{"compound": "Am2O2(CO3)", "space_group": "Cmcm", "method": "DFT (r2SCAN)", "americium 6d occupation number per atom": 1.1, "occupied Am 6d band center relative to the valence band maximum [eV]": -4.72, "americium 5f occupation number per atom": 6.2, "occupied Am 5f band center relative to the valence band maximum [eV]": -0.81, "carbon 2p occupation number per atom": 1.4, "occupied C 2p band center relative to the valence band maximum [eV]": -8.55}
{"compound": "Mn8O21", "space_group": "P-1", "method": "r²SCAN+U", "manganese 3d occupation number per atom": 4.8, "occupied Mn 3d band center relative to the valence band maximum [eV]": -4.80, "oxygen 2p occupation number per atom": 4.6, "occupied O 2p band center relative to the valence band maximum [eV]": -3.51}
{"compound": "La2Pd4GaAs3", "space_group": "P-4m2", "method": "DFT (r2SCAN)", "gallium 4s occupation number per atom": 1.3, "occupied Ga 4s band center relative to the Fermi level [eV]": -6.43, "gallium 4p occupation number per atom": 2.0, "occupied Ga 4p band center relative to the Fermi level [eV]": -3.09, "arsenic 4s occupation number per atom": 1.6, "occupied As 4s band center relative to the Fermi level [eV]": -11.60}
{"compound": "V12Ga3As", "space_group": "Pmmm", "method": "DFT (r2SCAN)", "arsenic 4s occupation number per atom": 1.5, "occupied As 4s band center relative to the Fermi level [eV]": -12.56, "arsenic 4p occupation number per atom": 3.8, "occupied As 4p band center relative to the Fermi level [eV]": -4.85}
{"compound": "V12Ga3Sn", "space_group": "Pmmm", "method": "DFT (r2SCAN)", "vanadium 3d occupation number per atom": 4.0, "occupied V 3d band center relative to the Fermi level [eV]": -1.53, "gallium 4s occupation number per atom": 1.2, "occupied Ga 4s band center relative to the Fermi level [eV]": -7.26, "gallium 4p occupation number per atom": 2.8, "occupied Ga 4p band center relative to the Fermi level [eV]": -2.84}
{"compound": "In4SnBr6", "space_group": "P4/mnc", "method": "r²SCAN+rVV10", "bromine 4p occupation number per atom": 5.3, "occupied Br 4p band center relative to the valence band maximum [eV]": -2.68}
{"compound": "C17H8AgF3N2O3S", "space_group": "P-1", "method": "r²SCAN+rVV10", "fluorine 2p occupation number per atom": 5.1, "occupied F 2p band center relative to the valence band maximum [eV]": -6.52}
{"compound": "Ba2ScAlTe5", "space_group": "Cmc21", "method": "r²SCAN+rVV10", "barium 5p occupation number per atom": 6.0, "occupied Ba 5p band center relative to the valence band maximum [eV]": -12.98, "scandium 3d occupation number per atom": 1.6, "occupied Sc 3d band center relative to the valence band maximum [eV]": -1.85, "aluminum 3p occupation number per atom": 1.9, "tellurium 5s occupation number per atom": 1.8}
{"compound": "YAgGa2Al2", "space_group": "P-3m1", "method": "DFT (r2SCAN)", "gallium 4p occupation number per atom": 2.4, "occupied Ga 4p band center relative to the Fermi level [eV]": -3.60, "aluminum 3p occupation number per atom": 2.2, "occupied Al 3p band center relative to the Fermi level [eV]": -4.25}
{"compound": "Ba2CuSi2O7", "space_group": "P-421m", "method": "DFT (r2SCAN)", "barium 5p occupation number per atom": 5.9, "occupied Ba 5p band center relative to the valence band maximum [eV]": -10.84, "copper 3d occupation number per atom": 9.2, "occupied Cu 3d band center relative to the valence band maximum [eV]": -1.58, "silicon 3p occupation number per atom": 0.9, "occupied Si 3p band center relative to the valence band maximum [eV]": -4.44}
{"compound": "TlScIn2F6", "space_group": "R-3", "method": "DFT (r2SCAN)", "indium 5s occupation number per atom": 1.7, "occupied In 5s band center relative to the valence band maximum [eV]": -1.57, "indium 5p occupation number per atom": 0.5, "occupied In 5p band center relative to the valence band maximum [eV]": -3.74, "fluorine 2p occupation number per atom": 5.6, "occupied F 2p band center relative to the valence band maximum [eV]": -4.26}
{"compound": "CeFeSi", "space_group": "P4/nmm", "method": "DFT (r2SCAN)", "cerium 5d occupation number per atom": 2.5, "occupied Ce 5d band center relative to the Fermi level [eV]": -2.03, "cerium 4f occupation number per atom": 1.1, "occupied Ce 4f band center relative to the Fermi level [eV]": -0.45, "iron 3d occupation number per atom": 6.9, "occupied Fe 3d band center relative to the Fermi level [eV]": -1.87}